formula  symmetry  functional  remark  heat of formation [eV/atom]
Ti2ZrPb3O9  P4mm, #99  r²SCAN  doubtful: it includes the strain energy of another functional's geometry  -2.63